{"formula": "LaFe2P2", "sg": "I4/mmm", "case": "at 6 GPa", "xc": "DFT-PBEsol", "lowest q = 0 optical phonon frequency ν_opt (minus sign if imaginary) [1/cm]": 150.3}
{"formula": "MgZnCdSnSe4", "sg": "I-4", "xc": "DFT-r2SCAN", "remark": "without LO-TO splitting", "top zone-centre optical mode [1/cm]": 258}
{"formula": "LuSc3C2Cl4", "sg": "Pm", "xc": "MS-PBEl", "remark": "doubtful", "CBM effective mass [m_0]": 0.58}
{"formula": "BeCdSe2", "sg": "Pmn21", "xc": "r²SCAN+D3(BJ)-ATM", "highest zone-center phonon frequency of the computed cell [1/cm]": 520.4}
{"formula": "ordered Ba0.5Ca0.5SbN", "sg": "P-4m2", "xc": "DFT-HSE06", "calculated electronic band gap [eV]": 0.00}
{"formula": "ordered TaIn0.5Al0.5", "sg": "I-4m2", "xc": "DFT-r2SCAN", "ρλ perpendicular to the c-axis [10⁻¹⁶ Ω m²]": 19.23, "c-axis resistivity–mean free path product [10⁻¹⁶ Ω m²]": 7.810}
{"formula": "CuGaBr4", "sg": "I-4", "xc": "PET-OMAD-S+D3(BJ) (machine-learned potential)", "VRH shear modulus G [GPa]": 10.30, "VRH Young's modulus [GPa]": 26.22, "elastic tensor component C11 [GPa]": 25.66, "elastic tensor component C12 [GPa]": 12.78, "elastic tensor component C13 [GPa]": 16.81, "elastic tensor component C33 [GPa]": 31.56}
{"formula": "PdPbF6", "sg": "R-3m", "xc": "DD-r²SCANH", "calculated lowest direct bandgap [eV]": 4.890}
{"formula": "ScSnO2", "sg": "C2/m", "xc": "DFT-HSE06", "calculated electronic band gap [eV]": 0.00}
{"formula": "Pt5Ga", "sg": "P2/m", "xc": "DFT-r2SCAN", "DOS near E_F (about ±0.4 eV) [states/eV per atom]": 0.764, "highest zone-center phonon frequency of the computed cell [1/cm]": 205.7}
{"formula": "Pt2AsTe", "sg": "P-6m2", "xc": "SCAN", "volume per atom [Å³ per atom]": 19.3}
{"formula": "HfRhBi", "sg": "F-43m", "xc": "DFT (LDA)", "volume per atom [Å³ per atom]": 20.6}